First-principles data

## LaCuS2 (#14)
r²SCAN results
density-of-states mass of conduction electrons: 0.74 m0
effective conduction band density of states (300 K): 1.6e+19 cm⁻³
splitting between the lowest and second-lowest conduction bands: 0.56 eV
hole eff. mass: 0.65 m0
effective hole mass for density of states calculations: 0.84 m0
effective density of states at the valence band edge at 300 K: 1.9e+19 cm⁻³